Calculated properties

We ran a mean-field microkinetic model on optB88-vdW//rev-vdW-DF2 (worse than guessing on published processes) on thermal atomic layer deposition of Cu on Cu(111) with Cu(P(CH₃)₃)(acac) as precursor and Al(CH₃)₃ as co-reactant (doses: 10 Pa for 2 s then 100 Pa for 10 s, with 5 s purges, acac: acetylacetonate) (remark: this model missed its lab check; the model has no sink for the precursor's carbon, so any that stays limits growth; self-limited growth, with solid Al2O3 favoured; growth that counts as self-limited may still rise with the dose) and found that its net Cu growth per cycle (300 °C) is 3.6 atoms/nm².